Simulation summary

Cr2ZrTe4 (C2/m) was studied in r²SCAN+rVV10, where its volume equals 26.3 Å³ per atom.